First-principles data

With r2SCAN, we obtain for Rh3Si (P4/mmm, tetragonal) a magnetic moment of 0.44 μ_B/atom.

With HSE06, we obtain for MoP2 (Cmc21) a DOS within ~0.2 eV of EF of 0.114 states/eV per atom.

With r2SCAN+D3(BJ), we obtain for TiCl3 (R-3, rhombohedral) (at 3 GPa) a magnetic moment of 0.25 μ_B/atom.

Calculations on LaAlF6 (R-3, rhombohedral) with PBEsol yield an enthalpy of formation of -3.81 eV per atom.

Calculations on NbNi4 (I4/m) with MS1 yield an atomic volume of 11.7 Å^3/atom.

With r2SCAN, we obtain for Sc2PbTiO6 (R3, rhombohedral) (remark: without LO-TO splitting) a highest optical phonon frequency at Γ of 685 cm^-1.

With r2SCAN, we obtain for La4Se3SCl4 (Pm) (+2.4% biaxial strain in the (001) plane, other dimensions held) a computed bandgap of 1.87 eV.

Calculations on ordered Ba0.25Ca0.75S (P4/mmm, tetragonal) with MVS yield a computed bandgap of 2.83 eV.

With LDA, we obtain for AlBN2 (Cm) (+1% biaxial strain in the (010) plane, other dimensions held) a computed minimum direct band gap of 2.897 eV.

Calculations on NiRu3Co4 (C222, orthorhombic) with r2SCAN yield an atomic volume of 12.0 Å^3/atom.

Calculations on Ba3NiO4 (I4/mmm, tetragonal) (fixed Ba3PtO4 cell) with evGW0@r2SCAN yield a computed minimum direct band gap of 2.791 eV.

With LDA, we obtain for HfPt2Ge3 (Pm) (remark: doubtful: it includes the strain energy of another functional's geometry) an enthalpy of formation of -0.29 eV per atom.